First-principles data

At the PET-OMat-S (machine-learned potential) level, LaNiRuGe2 [P4/nmm] shows a lowest Γ-point phonon frequency excluding acoustic modes (imaginary reported as negative) of 76.89 1/cm.
At the rev-vdW-DF2 level, BiBr3 (bismuth bromide) [P21/c] (+1% uniaxial strain along [010]) shows a longest Bi–neighbour distance in the first coordination sphere of 2.899 Å and an avg. transverse strain ε_T of -0.278 %.
According to r2SCAN, Pd3PtCu4 [P4/mmm] (P4/mmm order with 33% unlike pairs) has a density of electronic states g(E) within roughly 0.4 eV on either side of the Fermi level of 1.067 states/eV per atom and an energy per atom referenced to the Im-3m atomic arrangement of 5.461 meV/atom.
At the rev-vdW-DF2 level, Ga4SSeTe4 [R3m] shows an E_form of -0.25 eV atom⁻¹.
According to PBEsol, Pb4Mg2Se5Te [P-3m1] (on the lattice of Pb4Cd2Se5Te) has an elastic stiffness constant C33 of 79.97 GPa, an elastic stiffness constant C44 of 38.67 GPa, a Poisson's ratio (Hill) of 0.267, a longitudinal acoustic velocity (polycrystalline average) of 3.511 km/s, a polycrystalline transverse sound velocity of 1.979 km/s and a θ_D from the mean sound velocity of 218.4 K.
At the r2SCAN level, Ti4ZnRh [P4/nmm] shows an atomic volume of 15.7 Å3/atom.
At the HSE06+D3(BJ) level, C16H4Cl4N4 [P-1] shows a calculated band gap of 2.34 eV.
According to PBEsol, NdPt2Zn3 [P6/mmm] has an E_form of -0.67 eV atom⁻¹.
According to PBEsol, Au2InBi [P4/mmm] (-0.75% uniaxial strain along [100]) has a density of electronic states g(E) within roughly 0.2 eV on either side of the Fermi level of 0.424 states/eV per atom, a mean Fermi speed of 10.08 10⁵ m/s, an E_strained − E_unstrained of 0.165 meV/atom and a tension-positive uniaxial stress of -0.094 GPa.
According to r2SCAN, Al4As3Sb [P-4m2] has an elastic stiffness constant C13 of 51.38 GPa, an elastic stiffness constant C33 of 106.9 GPa, an elastic stiffness constant C44 of 52.49 GPa, a Poisson's ratio (Hill) of 0.255, a H_V (empirical estimate) of 6.219 GPa and a longitudinal acoustic velocity (polycrystalline average) of 5.692 km/s.
According to GAM, Hg5ZnS4Te2 [P3m1] has an elastic stiffness constant C44 of 11.74 GPa, a Poisson's ratio (Hill) of 0.369, a longitudinal acoustic velocity (polycrystalline average) of 2.758 km/s, a polycrystalline transverse sound velocity of 1.258 km/s and a θ_D from the mean sound velocity of 135.1 K.
At the r2SCAN level, LaYMnRh2 [Pmmm] shows a lattice parameter along the a axis of 4.199 Å, a b of 5.963 Å, a c lattice constant of 8.534 Å, a crystal density of 7.593 g/cm^3 and an average nearest-neighbour interatomic distance of 2.759 Å.